DFT results

At the PBEsol level, the (001) surface of silicon after addition of 2 B and 4 H (geometry 707014) shows an energy relative to the starting structure of -1.64 eV.